With r2SCANh, we obtain for the neutral Li interstitial (Li_i) in BaCuO6I (P312, trigonal) (54-site supercell) a theoretical width of the largest electronic gap close to E_F of 1.641 eV, a theoretical energy gap between occupied and unoccupied states of 0.000 eV, a net magnetic moment of the simulation cell (spin only) of 11 Bohr magnetons and a largest atomic spin magnetic moment of 1.054 Bohr magnetons.

With r²SCAN, we obtain for Si-site Ge (Ge_Si) in CeMnSi (P4/nmm, tetragonal) (on 1 of 8 sublattice sites) a density of electronic states g(E) within roughly 0.4 eV on either side of the Fermi level of 1.695 states/eV per atom.

With r2SCAN+D4, we obtain for the (11-20) CaMgCu2P2 surface (P-3m1, trigonal) (3.9 Å thick layer) an E_vac − E_CBM of 3.47 eV.

With GGA-PBEsol, we obtain for the (11-20) Ba2AuO2I surface (R-3m, rhombohedral) (8.7 Å thick layer) a theoretical E_gap of 2.13 eV.

With r²SCAN, we obtain for the (11-20) Ge3Si2C surface (P3m1, trigonal) (3.7 Å thick layer) an E_vac − E_VBM of 5.05 eV.

With PET-OMat-S (machine-learned potential), we obtain for CaRhBi (Pnma, orthorhombic) a formation energy from the elements of -0.54 eV per atom.

With r²SCAN, we obtain for the (110) surface of BaSrIn (F-43m) (11.5 Å film) a mean distance to the closest neighbouring atom of 3.469 angstrom, a slab thickness d between the centres of the outermost atoms of 8.900 angstrom and a smallest interatomic separation of 3.417 angstrom.

With optPBE-vdW, we obtain for the (100) surface of Ga4AlPSb4 (Imm2) (8.5 Å film) an E_vac − E_VBM of 4.73 eV.